First-principles data

crystal	symmetry	theory	remark	formation energy referenced to the P6/mmm phases of SrCu2Al3 and CaCu2Al3 [meV atom⁻¹]
Al6CaCu4Sr	P6/mmm, no. 191	HSEsol	doubtful: it includes the strain energy of another functional's geometry	1.805